Simulation summary

PBEsol ΔSCF on r2SCAN+rVV10 geometries run on clean wurtzite ZnO(101̄0), surface Zn atom (bonded to 3 O, and to O of the adsorbate; 0.1 Å above the adsorbate-free surface's top heavy atom) beside intact adsorbed HCOOH, coverage 0.75 × 10¹⁴ cm⁻² (remark: at best metastable, as a reacted form is lower) finished: core-level Zn 2p3/2 binding-energy shift (relative to the substrate's own line) = 0.14 eV